Simulation summary

We ran r²SCAN+U on NdMn₃V₄O₁₂ (R3̄, #148) (remark: 4f levels left out) and found that its distance to the convex hull is 30 meV atom⁻¹, its mass per unit volume is 5.62 g/cc and its total magnetization excluding 4f moments is 20.00 μB per formula unit.